PBE0-D3(BJ)/SMD//B3LYP-D4 run on OH⁻-induced splitting of the Si–N bond of the water-solvated silicon nitride cluster Si(OH)2F-NHSiH3, 3 additional explicit water molecules, 1 M etchant, associative mechanism (remark: this method missed its lab check; in ωB97M-V/SMD it lies below a neighboring minimum, so is no barrier from that side) finished: G_rel of the 3rd TS (H transfer, T = 25 °C, zero at separated reactants) = 12.5 kJ mol⁻¹
DFT (r2SCAN) run on Al_Ni substitutional defect at the (110) twin boundary in MnP-type NiSi, solute on the Ni site 2.7 Å away from the interface plane, boundary area of 0.68 nm² per solute atom (remark: not checked against measurements) finished: solute segregation energy, referenced to a substitutional site in bulk NiSi (negative values favour segregation) = -0.21 eV
ωB97M-V//ωB97X-D3(BJ) run on gas-phase reaction Si(CH3)3(OCH3) + SiH(OSiH3)3 → SiH(CH3)3 + Si(OCH3)(OSiH3)3, second reactant: a molecular model of a hydride; surface modeled: silica finished: Eckart tunneling coefficient of the highest-lying transition state at 100 °C = 1, Eckart tunneling coefficient of the highest-lying transition state at 200 °C = 1, Eckart tunneling coefficient of the highest-lying transition state at 300 °C = 1, Eckart tunneling coefficient of the highest-lying transition state at 400 °C = 1
r²SCAN+rVV10//rev-vdW-DF2 run on the reaction Al(CH3)2BrCl* → Al(CH3)2Br* + Cl* on Al-terminated γ-TiAl(110) (remark: this method puts whole depositions too far uphill; the slab's lower magnetic state isn't used) finished: energy of reaction with all species adsorbed separately = -0.11 eV
CCSD(T)//ωB97X-D3(BJ) run on the gas-phase dissociative ionization e⁻ + [AlH3]2 → AlH3⁺ + AlH3 + 2 e⁻ (remark: not checked against measurements) finished: 0 K thermochemical limit for the reaction = 11.91 eV
r²SCAN+rVV10 run on amorphous Al2O3 surface with OH at an areal density of 7.2 nm⁻², C atom (bonded to O and Co; one of 2 alike) of intact adsorbed CoCp(CO)2, θ = 0.90 nm⁻² (remark: one small patch, and a learned potential made the glass; the surface is metastable, as it has a lower form) finished: bond length d(C-O) = 1.15 Å, bond length d(C-Co) = 1.73 Å, height above the topmost non-hydrogen atom of the adsorbate-free surface = 2.3 Å
a collision-limit estimate on ωB97M-V//PBE0-D3(BJ) run on gas-phase reaction Co(nacnac)3 → Co(nacnac)2 + nacnac, nacnac: N,N'-dimethyl-2,4-pentanediiminato (remark: not checked against measurements; the functionals disagree widely) finished: log10(k∞,max/s⁻¹) at 200 °C = 10.5, log10(k∞,max/s⁻¹) at 300 °C = 12.9
DFT (r2SCAN) run on the Σ3 (110)/(114)[1-10] asymmetric tilt grain boundary in fluorite NiSi2 (remark: not checked against measurements) finished: grain boundary formation energy = 0.861 J m-2, excess volume per unit area = 0.33 Å
DFT (r2SCAN) run on beta-silicon nitride (P63/m), nitrogen self-interstitial (N_{i}), charge 0, C1 but nearly Cs symmetry, local vibrational mode: the highest of 2, mainly a stretch of N-N finished: harm. freq. = 1536 cm⁻¹, harmonic wavenumber after ¹⁴N → ¹⁵N isotopic substitution at the defect N atom = 1510 cm⁻¹, harmonic frequency with ¹⁵N substituted for ¹⁴N at an N site 1.32 Å from the defect N atom = 1512 cm⁻¹
transition-state theory on rev-vdW-DF2//r²SCAN+rVV10 run on a-HfO2 slab with 6.7 surface OH per nm², reaction [C4H9S]* + HfCp2Cl2 → Cl* + [C4H9S]Hf(C5H5)2Cl (HfCp2Cl2 = dichlorobis(cyclopentadienyl)hafnium) at a full inhibitor layer of butanethiol (bound by BuSH + OH* → C4H9S* + H2O; 3.3 per nm²), less one molecule per cell,, 1.19 nm² supercell, gas pressure 10 Pa (remark: not checked against measurements; from a constrained structure, not a true saddle; in the adsorbed product the ligand only bridges to the surface; one patch of a glass that a learned potential made; the constraint may raise the top; the products lie above the transition state; with estimated vibrations) finished: log10 of the net turnover frequency in s⁻¹ at 150 °C, neglecting competing reactions = -4.5, log10 of the net turnover frequency in s⁻¹ at 250 °C, neglecting competing reactions = -3.7, log10 of the net turnover frequency in s⁻¹ at 350 °C, neglecting competing reactions = -3.2
rev-vdW-DF2 run on elementary step CCHCHCO* + * → CCHCHC* + O* on Rh(211) (remark: not checked against measurements) finished: energy of reaction with all species adsorbed separately = -0.19 eV
harmonic transition-state theory on RPBE//rev-vdW-DF2 run on reaction Ru(acac)3* + O* → Ru(acac)2* + CH3C(O)2CHC(CH3)O* on Ru(0001) precovered with 5.0 O per nm², 1.59 nm² cell, acac: acetylacetonate (remark: the barrier may be far too high, as the path may not begin at the reactant's lowest pose; the barrier may be too low, as DFT didn't follow the whole path; DFT didn't follow the whole path; may be too fast, as any rise to the separated fragments isn't counted) finished: log10(k_f/s⁻¹) at 200 °C, per site at unit coverages = -8.5, log10(k_f/s⁻¹) at 300 °C, per site at unit coverages = -4.8, log10(k_f/s⁻¹) at 400 °C, per site at unit coverages = -2.2
PBE0-D3(BJ)//ωB97X-D3(BJ) run on gas-phase ion-pair formation e⁻ + ZnEt(SH) → Zn(SH)⁻ + C2H5⁺ + e⁻ (remark: not checked against measurements) finished: 0 K thermochemical limit for the reaction = 9.23 eV
ωB97M-V//ωB97X-D3(BJ) run on the gas-phase dissociation Ti(NMe2)(OH)⁻ → Ti(OH)⁻ + NMe2 (remark: not checked against measurements) finished: dissociation energy at 0 K = 3.17 eV
DFT (r2SCAN) run on Si (Fd-3m), Rh on Si's site at the 90° Shockley partial, Burgers vector 1/6⟨112⟩, line along ⟨110⟩, glide plane (111), core structure: glide set, with the double-period reconstruction, one defect per 15.4 Å of line (remark: this method missed its lab check) finished: E_b to the dislocation (E_b > 0 attractive), E_F at midgap, q_core = -1, q_bulk = +1 = 0.84 eV, defect–dislocation interaction energy at defect charge q = 0, with attraction counted as positive = 0.64 eV, defect–dislocation interaction energy at defect charge q = -1, with attraction counted as positive = 1.22 eV
scalar-relativistic Hartree-Fock run on an isolated pair of neutral F and Ne atoms, lowest electronic state found, relative to the separate atoms (remark: not checked against measurements) finished: interaction energy at a separation of 0.07 Å = 11655.7 eV, interaction energy at a separation of 0.1 Å = 6916.2 eV, interaction energy at a separation of 0.125 Å = 4849.8 eV, interaction energy at a separation of 0.15 Å = 3572.1 eV, interaction energy at a separation of 0.2 Å = 2158.3 eV, interaction energy at a separation of 0.25 Å = 1414.6 eV
DFT (r2SCAN) run on amorphous InGaZnO4 of low density (4.75 g/cm³), O atom (bonded to 2 In and 1 Ga; 3.57 Å from the defect) at an O vacancy (charge 0; the missing O was bonded to 1 In, 1 Ga and 1 Zn; nearest metals In at 1.7 Å, Ga at 1.7 Å, Zn at 2.4 Å, Ga at 3.0 Å and Zn at 3.7 Å) (remark: not checked against measurements; a learned potential made the glass; with the core hole its sign may differ) finished: initial-state oxygen 1s core-electron binding energy minus its mean value in the film without defects = -0.02 eV, O 1s binding energy shift in the initial-state approximation, relative to the same atom without the defect = -0.23 eV
CCSD(T)//ωB97X-D3(BJ) run on the gas-phase dissociation WF2Cl2 → WF2Cl + Cl (remark: not checked against measurements) finished: BDE(0 K) = 3.62 eV
harmonic transition-state theory on RPBE//rev-vdW-DF2 run on elementary step Al(CH3)3* → Al(CH3)2* + CH3* over the Al termination of θ-CuAl2(001) in the presence of 1.6 preadsorbed acac ligands per nm², 1.83 nm² cell, acac: acetylacetonate (remark: may be too fast, as any rise to the separated fragments isn't counted) finished: log₁₀ of the reaction probability per gas-surface collision at 300 °C, without blocking by the layer = -10.0
r²SCAN ΔSCF on r²SCAN+rVV10 geometries run on TiSi2(001) (Strukturbericht C54, clean surface), C atom (bonded to H and 2 C, and to Si of the surface) of intact adsorbed pyrrole, θ = 0.64 nm⁻² (remark: not checked against measurements; the thin slab distorts; the surface is metastable, as it has a lower form) finished: core-level C 1s binding-energy shift (relative to C bonded to H and 2 C in gaseous pyrrole, after adding the adsorbate-free surface's work function) = -1.53 eV, initial-state part of the C 1s shift (relative to C bonded to H and 2 C in gaseous pyrrole, after adding the adsorbate-free surface's work function) = 1.31 eV, final-state (screening) part of the C 1s shift (relative to C bonded to H and 2 C in gaseous pyrrole, after adding the adsorbate-free surface's work function) = -2.84 eV
DFT (r2SCAN) run on cubic nickel monoaluminide (Pm-3m), freestanding 1.21-nm-thick (110)-oriented thin film, 6 atomic layers thick, top surface covered by an ordered chlorine overlayer at 8.6 atoms nm⁻², T = 300 K, current ∥ [001] (remark: not checked against measurements; the adsorbed atoms are so close that they probably repel and overlap) finished: width-normalized ballistic conductance = 13.9 G₀/nm, specific ballistic conductance G_b/A = 0.890 ×10¹⁵ S/m², ratio of ballistic conductance per cross-sectional area to that of the bulk = 0.901, relative conductivity σ/σ_bulk (constant-τ approximation, same τ for both) = 0.689, ballistic conductance normalised by that of the bare film for the same transport direction = 0.893
hybrid DFT (HSE06) run on trigonal Ge4 Rh1 (P3121), relaxed using the r2SCAN functional finished: average Fermi velocity = 4.00 ×10⁵ m/s
ωB97M-V//ωB97X-D3(BJ) run on complex of AlH(C2H5)2 with BH2CH2CH3 formed when Al(C2H5)3 and BH3 exchange ligands in the gas phase, calculated as a singlet (remark: not checked against measurements) finished: 298 K enthalpy referenced to the isolated reactants = -164.3 kJ mol⁻¹
transition-state theory on r²SCAN+rVV10 run on Co monomer on Cu(110) (remark: this method missed its lab check on barriers; the prefactor is assumed, and may be tenfold off) finished: rate per path of the adatom exchange mechanism with a surface-layer atom at 25 °C = 3.8e+06 s⁻¹, rate per path of the adatom exchange mechanism with a surface-layer atom at 100 °C = 6.3e+07 s⁻¹, rate per path of the adatom exchange mechanism with a surface-layer atom at 250 °C = 1.5e+09 s⁻¹, rate per path of the adatom exchange mechanism with a surface-layer atom at 400 °C = 8.9e+09 s⁻¹
a collision-limit estimate on PBE0-D3(BJ) with Lindemann falloff run on gas-phase reaction SiCl3N(C(CH3)(NCH(CH3)2))(CH(CH3)2) → SiCl3N(C(CH3)(NCHCH3))(CH(CH3)2) + CH3 (remark: not checked against measurements) finished: decadic logarithm of the maximum rate coefficient in s⁻¹ at 300 °C in 100 Pa of N2 = -7.9
LC-ωPBE-D3(BJ)/SMD//B3LYP-D4 with no outer waters run on the aqueous conversion of [Sc(OH)2(H2O)4]⁺ (octahedral, singlet) to [Sc(OH)2(H2O)3]⁺ (trigonal bipyramidal, singlet), balanced by liquid water (remark: not checked against measurements; a structure keeps a stray imaginary mode) finished: standard ΔG at 25 °C = 8.7 kJ mol⁻¹
r²SCAN+rVV10 with HSE06 band edges run on 1T-hafnium disulfide, germanium-for-hafnium substitution (Ge_{Hf}) (remark: a charge may not be stable) finished: ZPL (h⁺ capture at q = -1) = 1.11 eV, E_rel (h⁺ capture at q = -1) = 0.35 eV, average phonon energy ⟨ħω⟩ for hole trapping at a defect of charge -1 = 33 meV, lower bound on the HR factor for hole capture at charge -1 = 10.8, classical activation energy for non-radiative capture of a hole by the defect with charge -1 = 0.40 eV, FWHM at 300 K of the luminescence from hole capture by a centre of charge -1 = 0.34 eV
r²SCAN (VASP) run on cubic aluminum antimonide (F-43m), B_Al at the ISF on the (111) plane, defect charge of 0 finished: Bader charge of B at the site nearest the fault plane = -0.3 e, d_min(B–Sb) at the site closest to the fault plane = 2.375 Å, B off-site displacement (site nearest the fault plane) = 0.01 Å, Bader charge of B far from the fault = -0.3 e, minimum B–Sb distance far from the fault plane = 2.372 Å, distance of the B atom from its ideal site in the bulk-like region far from the fault = 0.00 Å
r²SCAN+rVV10//rev-vdW-DF2 run on the reaction MoO(Cp)* → MoO* + (Cp)* on Mo(110) (remark: the same calculation in rev-vdW-DF2 missed its lab check) finished: reaction barrier measured from the adsorbed reactant = 0.96 eV
r²SCAN+rVV10 run on MeOH adsorbed on hydroxylated bixbyite Y2O3(111), with 3.1 bridging OH per nm², 0.52 intact molecules per nm² (remark: a bond of the surface opens) finished: surface distortion energy = 0.30 eV, adsorbate deformation energy = 0.13 eV, interaction energy of the deformed adsorbate and surface = -1.57 eV, adsorption energy contribution from nonlocal vdW correlation = -0.17 eV, change in zero-point energy upon adsorption = 0.04 eV, highest harmonic wavenumber of the adsorbate = 3098 cm⁻¹
TASK on r²SCAN geometries run on 3C-SiC (F-43m) with Al on 1.56% of the C sites (7.6×10²⁰ cm⁻³), periodic array of neutral dopants, at the undoped r2SCAN lattice, no spin-orbit coupling (remark: not checked against measurements) finished: energy of the lowest majority-spin VBM-derived level relative to the undoped VBM = -0.123 eV, spectral wt. (lowest VB-edge sublevel, maj. spin) = 85 %, majority-spin VB edge shift (doped − undoped), second-lowest split level = 1.254 eV, spectral weight of the second-lowest-energy component of the split valence band maximum in the majority-spin channel = 12 %
optB88-vdW on rev-vdW-DF2 geometries run on OH-terminated α-quartz SiO2(0001) with 9.7 geminal OH groups per nm², ordered monolayer of the aminosilane C16H34F3NSi (O-H* + R-SiMe2(NMe2) → O-SiMe2R* + HNMe2, R = 12,12,12-trifluorododecyl), 3.25 molecules/nm², 2 per cell (remark: this kind of calculation missed its lab check; such changes were mostly too negative) finished: change in work function after coating, taken as the vacuum-level step with band bending neglected = 0.27 eV